Computed values

In2Ni3Se2 (space group R-3m, no. 166) / v2-sregTM / near-Fermi-level density of states (DOS, window half-width ≈ 0.4 eV) 0.493 states/eV per atom
Co2F6Pb (space group P-31m, no. 162) / N12 / max. atomic spin moment ms 2.639 Bohr magnetons
AsGa3NSb (010) (space group Imm2, no. 44), 5.9-Å-thick slab / DFT (LDA) (remark: doubtful: it includes the strain energy of another functional's geometry) / γ_surf 0.63 J m-2
Nb8Ru (101) (space group I4/mmm, no. 139), 9.2-Å-thick slab / GAM / near-Fermi-level density of states (DOS, window half-width ≈ 0.2 eV) 1.042 states/eV per atom
ordered Cd0.5Hg0.5S (space group R3m, no. 160), Zn replacing Hg (Zn_Hg), on 1 of 7 sublattice sites / DFT-PBEsol / energy of substitution -1.22 eV
TaPd3 (space group P63/mmc) / LDA (VWN) / near-Fermi-level density of states (DOS, window half-width ≈ 0.4 eV) 0.463 states/eV per atom
C3CrNTi3 (space group Cm, no. 8), neutral C-site vacancy (V_C) (site 1 of 3), 32-atom supercell, referenced to the pure elements / DFT-PBEsol / formation enthalpy 0.96 eV
Ge4Sc3 (space group Cmcm, no. 63), neutral native Ge interstitial (Ge_i), 42-atom supercell / DFT (r2SCAN) (remark: doubtful: a label or description may not fit the structure that was computed) / maximum displacement of a host atom from its unrelaxed position 1.987 Å
magnesium tin nitride (MgSnN2) (space group I-42d, no. 122), (110) surface, 3.4-Å-thick slab / TPSS / electron affinity 3.97 eV
lanthanum pyrosilicate (La2Si2O7) (space group P1, no. 1), N replacing O (N_O) (site 11 of 14), on 1 of 28 sublattice sites / hybrid DFT (HSE06) / energy of substitution 5.58 eV
Br4Cl2Rb2Te (space group I4/m, no. 87) / B1WC / computed largest eigenvalue gap in the neighborhood of the Fermi level 2.896 eV / computed electronic gap between occupied and empty levels 2.896 eV
Bi2CeLi3 (space group P-3m1, no. 164) / PBEsol+SOC / total magnetic moment per atom 0.15 μB/atom
AsCd2Sb3Sn2 (space group C2, no. 5), Ag replacing Cd (Ag_Cd), on 1 of 8 sublattice sites / hybrid DFT (HSE06) / energy of substitution 0.95 eV
Mo2V3 (space group R-3m, no. 166) / DFT-PBEsol / near-Fermi-level density of states (DOS, window half-width ≈ 0.2 eV) 0.854 states/eV per atom / VRH shear modulus G 75.00 GPa / Young's modulus (Voigt–Reuss–Hill average) 203.0 GPa / c11 328.5 GPa / c12 175.1 GPa / c13 195.0 GPa
GaIn7P6Sb2 (space group Cm, no. 8), Al replacing In (Al_In) (site 4 of 5), on 1 of 14 sublattice sites / DFT (r2SCAN) / computed largest eigenvalue gap in the neighborhood of the Fermi level 0.741 eV / computed electronic gap between occupied and empty levels 0.741 eV
AuGa (11-20) (space group P6_3/mmc, no. 194), 7.7-Å-thick slab / r²SCAN+SOC (remark: doubtful: it includes the strain energy of another functional's geometry) / γ_surf 0.88 J m-2
Ru2Ta3W (101) (space group P4/mmm, no. 123), 6.0-Å-thick slab / DFT-PBEsol / electron work function 4.37 eV
CdMg3S3Se2Zn (space group Cm, no. 8) / DFT (LDA) / computed bandgap 1.77 eV
MgLaPd2Ge2 (space group P-3m1), (10-10) surface, 15.0 Å film / hybrid DFT (HSE06) (remark: doubtful: it includes the strain energy of another functional's geometry) / γ_surf 1.41 J m-2
Hg2S5Se3Zn6 (space group R3m, no. 160), neutral S-site vacancy (V_S) (site 1 of 5), 48-atom supercell / hybrid DFT (HSE06) / average outward breathing displacement of the defect's nearest neighbours -0.550 Å / maximum displacement of a host atom from its unrelaxed position 0.958 Å
Al2NiRu2Ti (space group P4mm, no. 99) / BEEF-vdW / near-Fermi-level density of states (DOS, window half-width ≈ 0.4 eV) 0.416 states/eV per atom
AlAs2Ga2P (space group P3m1, no. 156), neutral Al-site vacancy (V_Al) (next to 1 As and 3 P), 48-atom supercell / DFT (LDA) / computed largest eigenvalue gap in the neighborhood of the Fermi level 0.618 eV / computed electronic gap between occupied and empty levels 0.000 eV
HfMgO7Ti2 (space group C2, no. 5), neutral native Ti interstitial (Ti_i), 33-atom supercell / hybrid DFT (HSE06) / maximum displacement of a host atom from its unrelaxed position 1.186 Å
MgY2Ga2 (space group P4/mbm), neutral Y-on-Ga antisite, 30-atom cell, from the pure elements / DFT (r2SCAN) / formation enthalpy 2.56 eV
Ta8W (space group I4/mmm), (100) surface, 14.7 Å film / DFT-PBEsol / near-Fermi-level density of states (DOS, window half-width ≈ 0.2 eV) 0.883 states/eV per atom
AsIn2N (space group P1, no. 1), neutral N-site vacancy (V_N) (site 3 of 3), 24-atom supercell, referenced to the pure elements / r²SCAN+D4 / formation enthalpy 0.75 eV
Si2TaZr3 (space group Fmm2, no. 42), W replacing Ta (W_Ta), on 1 of 6 sublattice sites / hybrid DFT (HSE06) / near-Fermi-level density of states (DOS, window half-width ≈ 0.4 eV) 0.366 states/eV per atom
In5ScZr4 (110) (space group P4/mmm, no. 123), 8.8-Å-thick slab / DFT (LDA) / near-Fermi-level density of states (DOS, window half-width ≈ 0.2 eV) 1.037 states/eV per atom
wurtzite MgTe (space group P63mc), Si substituting for Te, 1 in 18 / hybrid DFT (HSE06) / total spin moment ms of the cell 2 Bohr magnetons / max. atomic spin moment ms 0.775 Bohr magnetons
BrMnSbSe2 (010) (space group Pnma, no. 62), 7.9-Å-thick slab / DFT-PBEsol (remark: not the ground state) / total magnetic moment per atom 1.00 μB/atom
Al2In3N3P2 (010) (space group Cm, no. 8), 7.2-Å-thick slab / optB88-vdW / electron affinity 4.30 eV
ordered Cd0.5Zn0.5Se (space group I-42d, no. 122), neutral Cd antisite on the Zn site (Cd_Zn), 32-atom supercell, referenced to the pure elements / SevenNet-0 (machine-learned potential) / formation enthalpy 0.25 eV